the reaction Si3H8* → SiH3SiH2SiH2* + H* on Si-terminated Mo3Si(110) precovered with 3.0 CO per nm², 1.35 nm² cell
functional: harmonic transition-state theory on rev-vdW-DF2
remark: this method missed its lab check on clean surfaces' barriers
log10(k_rev/s⁻¹) at 300 °C, per site at unit coverages: 11.5
log₁₀ of the reaction probability per gas-surface collision at 300 °C, without blocking by the layer: 0.0

α-cristobalite SiO2(101) surface with 4.9 single silanol groups per nm², C atom (in C6H8Ir; bonded to H, 2 C and Ir; one of 4 alike) of the adsorbed product of the step O-H* + Ir(MeCp)(chd) → O-Ir(chd)* + MeCpH (chd = 1,3-cyclohexadiene), adsorbed at an areal density of 0.61/nm²
functional: r²SCAN ΔSCF on r²SCAN+rVV10 geometries
remark: its lab check passed, but had no case like this; the product may have lower forms
C 1s BE (vs. E_vac of the adsorbate-free surface, one-point calibration to experiment): 290.71 eV

wurtzite GaN [P63mc], As on N's site next to Sc on Ga's site, charge +2, spin 1, about Cs symmetry, nucleus: N with 4 Ga at 1.91 to 1.97 Å, 3.23 Å from the atom with the most spin, mean of 4 alike
functional: HSE06 hybrid DFT
Np↑ − Np↓ in the atom's PAW sphere: 0.073 electrons

monoclinic HfO2 [P21/c], Ba on Hf's site next to F on O's site, on the O site with 3 Hf neighbours at a mean 2.08 Å, net spin 0 μB at charge +1 and 1 μB at charge 0
functional: HISS
remark: a lower electronic state was found; one charge is never the lowest (negative U); such values missed their lab check
vertical transition energy for radiative electron capture, initial charge state +1: 0.10 eV